Calculated properties

Within r2SCANh, CaSn(BO3)2 [R-3] is found to have a computed bandgap energy of 5.8 eV.

Mg1 S2 Zn1 [P-4m2] was studied in B3LYP, of the electrons alone, at long wavelengths, where its optical anisotropy Δn equals 0.028 and its n equals 2.095.